## orthorhombic Ti3AuAl2 [Cmmm, orthorhombic]
BLYP results
DOS near EF (about ±0.2 eV): 1.040 states/eV per atom

## tetragonal ordered ScSe0.8S0.2 [I4/m, tetragonal]
r²SCAN+SOC results
DOS near EF (about ±0.2 eV): 0.412 states/eV per atom

## (100) tetragonal Ir3RhIn4 surface [I4/mmm, tetragonal], t_film = 11.4 Å
mTASK results
DOS near EF (about ±0.2 eV): 0.389 states/eV per atom

## (001) orthorhombic HfNb2Sb surface [Cmcm, orthorhombic], t_film = 5.3 Å
PBEsol results
DOS near EF (about ±0.2 eV): 1.070 states/eV per atom

## BaAuSn [Imm2], (100) surface, 7.4 Å film
r²SCAN results
DOS near EF (about ±0.2 eV): 0.578 states/eV per atom

## (11-20) hexagonal Ti4SnBiN2 surface [P-6m2, hexagonal], t_film = 8.0 Å
LDA results
DOS near EF (about ±0.2 eV): 0.676 states/eV per atom

## SrCaAu2Ga2 [P-3m1], (11-20) surface, 6.8 Å film
r²SCAN results
DOS near EF (about ±0.2 eV): 0.726 states/eV per atom

## PtGaGe [F-43m], (110) surface, 10.5 Å film
HSE06 results
remark: doubtful
DOS near EF (about ±0.2 eV): 0.296 states/eV per atom

## HfAuAg [P4/mmm], (110) surface, 5.0 Å film
SOGGA results
DOS near EF (about ±0.2 eV): 0.626 states/eV per atom

## rhombohedral InGe6Te8 [R-3, rhombohedral], freestanding sheet, 2-layer slab
rMS-RPBEl results
DOS near EF (about ±0.2 eV): 0.524 states/eV per atom

## La2PdGa [P4/mmm], (110) surface, 10.3 Å film
HSE06 results
remark: doubtful
DOS near EF (about ±0.2 eV): 0.594 states/eV per atom

## (11-20) rhombohedral Ir2CoPt surface [R3m, rhombohedral], t_film = 8.1 Å
r²SCAN results
DOS near EF (about ±0.2 eV): 1.111 states/eV per atom
spin polarisation near the Fermi level: -12.15 %
maximum site-projected spin moment: 2.223 Bohr magnetons